Computed values

SevenNet-l3i5 (machine-learned potential) predicts that Ti$_2$ZrNbO$_8$ (C222, No. 21) has a Θ$_D$ (elastic) of 385.8 K. DFT-PBEsol predicts that Sn$_2$PbO$_4$ (P4$_2$/mbc, No. 135) (remark: doubtful: the gap is so narrow that the bands may be inverted) has a harmonic mean of the directional hole effective masses of 0.902 mₑ. HSE06+D3(BJ) gives the (11$\bar{2}$0) face of BaAgAs (P6$_3$/mmc, No. 194) (6.8 Å thick film) an E$_{vac}$ − E$_{VBM}$ of 3.91 eV. hybrid DFT (HSE06) predicts that a sheet of Hf2Zr2S4TeSe3 has an EA of 4.97 eV. hybrid DFT (HSE06) gives the (0001) face of SiSn (P$\bar{6}$m2, No. 187) (21.1 Å slab, dangling bonds saturated with H) an E$_{vac}$ − E$_{VBM}$ of 4.68 eV. DFT-PBEsol gives a neutral H interstitial in Mg2SSe (R3m) (32-atom cell) a calculated ε(lowest unoccupied) − ε(highest occupied) of 0.463 eV. SevenNet-0 (machine-learned potential) predicts that the (11$\bar{2}$0) face of WN$_2$ (P6$_3$/mmc, No. 194) (5.9 Å thick film) has a surface formation energy of 1.46 J m-2. DFT-PBEsol gives the (11-20) surface of SnSi5 (P3m1) (4.0 Å film, hydrogen-capped) a surface energy γ relative to the bulk crystal and gas-phase H$_2$ of 0.146 J m-2.